Computed values

With DFT (LDA), we obtain for a (101) slab of tetragonal NbSn2 in I4/mcm, No. 140 (8.6 Å film) a WF of 4.6 eV.